Calculated properties

Crystal & Symmetry & Case & Method & Remark & Result \\
\hline
Y2TiPt3Al4 & P-4m2 & neutral Al vacancy (site 3 of 3), 30-atom cell & r2SCAN meta-GGA & - & density of states N(E) averaged over approximately EF ± 0.4 eV 0.662 states/eV per atom \\
intermetallic CaYZn4 & Immm, orthorhombic & (100) surface, t_film = 8.8 Å & EV93 & - & density of states N(E) averaged over approximately EF ± 0.2 eV 0.862 states/eV per atom \\
K2 O8 S1 Se1 & P1, triclinic & - & DFT (PBEsol) & - & cell volume per atom 16.6 Å³/atom \\
tin germanide SnGe2 & I41/amd, tetragonal & (001) surface, slab thickness 9.0 Å, H-passivated & DFT-LDA & - & surface energy γ relative to the bulk crystal and gas-phase H2 0.192 J/m² \\
scandium cobalt nickel carbide ScCo2NiC & P4/mmm, tetragonal & V_C⁰, 30-atom host supercell, chemical potentials taken from the elemental phases & SOGGA & doubtful: it includes the strain energy of another functional's geometry & E_form -0.22 eV \\
titanium gold carbide Ti3AuC & Cmcm, orthorhombic & Ti_Au⁰, 30-atom host supercell & r2SCAN+SOC & - & density of states N(E) averaged over approximately EF ± 0.4 eV 0.760 states/eV per atom \\
Nb2Ni & I4/mcm & - & r2SCAN meta-GGA & - & lattice parameter a 6.203 Å; lattice constant c 4.859 Å \\
gold gallium antimonide Au2Ga2Sb & P63/mmc, hexagonal & (0001) surface, t_film = 12.8 Å & DFT-LDA & - & density of states N(E) averaged over approximately EF ± 0.2 eV 0.322 states/eV per atom \\
Li2BaSiTe4 & I-42m & (100) surface, 15.0 Å film & HSE06 hybrid DFT & - & electron affinity χ 4.11 eV \\
intermetallic AuAl8 & I4/mmm, tetragonal & (100) surface, t_film = 8.5 Å & WC & - & vacuum work function 3.91 eV \\
Ag2 Si1 Te3 & Cc, monoclinic & (010) surface, t_film = 19.9 Å & MS0 & - & VBM depth below vacuum 5.05 eV \\
molybdenum carbide Mo2C & Pnnm, orthorhombic & (010) surface, t_film = 13.0 Å & DFT (PBEsol) & - & density of states N(E) averaged over approximately EF ± 0.2 eV 0.645 states/eV per atom \\